Calculated properties

Task: estimate the HSE06 result for orthorhombic Sr2CdAs2 (Cmc21).
Answer: calculated band gap 1.19 eV

Q: What does r2SCAN give for tetragonal PrFe4B4 (P42/n) (remark: 4f moments left out)?
A: The largest atomic moment is 1.85 μB, the magnetisation is 0.00 T, the size of the spin polarisation at Fermi level is 0.00 % and the lead of parallel spins over the best other order is -119 meV per magnetic atom.